According to r2SCAN meta-GGA, Ca6Sc2O (Fm-3m) has a VRH Poisson's ratio of 0.344.
At the DFT (PBEsol) level, cubic Laves phase HfW2 shows a VRH Poisson's ratio of 0.315, a longitudinal sound speed in the polycrystalline material of 4.672 km s⁻¹, an isotropic aggregate VS of 2.427 km s⁻¹ and a Debye characteristic temperature from elastic data of 309.2 K.
According to r2SCAN meta-GGA, Mg6SnO8 (Fm-3m) has a VRH Poisson's ratio of 0.209, a longitudinal sound speed in the polycrystalline material of 8.133 km s⁻¹, an isotropic aggregate VS of 4.934 km s⁻¹ and a Debye characteristic temperature from elastic data of 745.5 K.
At the DFT-LDA level, Rb3CoH6 (Fm-3m) shows a VRH Poisson's ratio of 0.249, a longitudinal sound speed in the polycrystalline material of 3.797 km s⁻¹, an isotropic aggregate VS of 2.196 km s⁻¹ and a Debye characteristic temperature from elastic data of 300.1 K.
At the DFT (PBEsol) level, NbRh2 (Fd-3m) shows a VRH Poisson's ratio of 0.310, a longitudinal sound speed in the polycrystalline material of 6.162 km s⁻¹, an isotropic aggregate VS of 3.232 km s⁻¹ and a Debye characteristic temperature from elastic data of 434.6 K.
According to r2SCAN meta-GGA, C3 Fe6 N2 (R-3m, No. 166) has a VRH Poisson's ratio of 0.394, a longitudinal sound speed in the polycrystalline material of 7.032 km s⁻¹, an isotropic aggregate VS of 2.945 km s⁻¹ and a Debye characteristic temperature from elastic data of 476.0 K.
According to HSE06 hybrid DFT, Hf1 Pt3 (Pm-3m, No. 221) (at the lattice parameters of CrPt3) has a VRH Poisson's ratio of 0.301, a longitudinal sound speed in the polycrystalline material of 5.244 km s⁻¹, an isotropic aggregate VS of 2.800 km s⁻¹ and a Debye characteristic temperature from elastic data of 379.4 K.
According to WC, Ge1 Mg2 Te4 (I-42m, No. 121) (at the lattice parameters of Mg2SiTe4) has a VRH Poisson's ratio of 0.374, a longitudinal sound speed in the polycrystalline material of 2.696 km s⁻¹, an isotropic aggregate VS of 1.209 km s⁻¹ and a Debye characteristic temperature from elastic data of 126.5 K.
At the HSEsol level, Al1 Ni1 Ta6 (Pm-3, No. 200) shows a VRH Poisson's ratio of 0.322, a longitudinal sound speed in the polycrystalline material of 4.665 km s⁻¹, an isotropic aggregate VS of 2.389 km s⁻¹ and a Debye characteristic temperature from elastic data of 313.4 K.
Experimentally, CsCl (CsCl structure, Pm-3m) has a Debye temperature of 174 K (0 K, calorimetric, low-temperature limit, low-temperature specific heat). Experimentally, CsCl (CsCl type, Pm-3m) has a longitudinal speed of sound of 2.82 km/s (286 K, Hill average from single-crystal constants, ultrasonic pulse) and a transverse speed of sound of 1.586 km/s (298 K, Hill average from single-crystal constants, ultrasonic pulse). Experimentally, CsCl (cubic, Pm-3m) has a Poisson's ratio of 0.27 (polycrystal, 293 K). According to vdW-DF2, rock-salt CsCl (Fm-3m) has a VRH Poisson's ratio of 0.297, a longitudinal sound speed in the polycrystalline material of 3.322 km s⁻¹, an isotropic aggregate VS of 1.785 km s⁻¹ and a Debye characteristic temperature from elastic data of 171.1 K.
When Cu5 La1 (Haucke compound, P6/mmm) is measured, the Debye temperature is 258.9 K (polycrystal, calorimetric, low-temperature calorimetry). According to DFT (PBEsol), Cu5 La1 (F-43m, No. 216) has a VRH Poisson's ratio of 0.371, a longitudinal sound speed in the polycrystalline material of 4.290 km s⁻¹, an isotropic aggregate VS of 1.946 km s⁻¹ and a Debye characteristic temperature from elastic data of 266.0 K.
According to DFT (PBEsol), Pb1 Pt7 (Fm-3m, No. 225) has a VRH Poisson's ratio of 0.400, a longitudinal sound speed in the polycrystalline material of 3.885 km s⁻¹, an isotropic aggregate VS of 1.586 km s⁻¹ and a Debye characteristic temperature from elastic data of 212.5 K.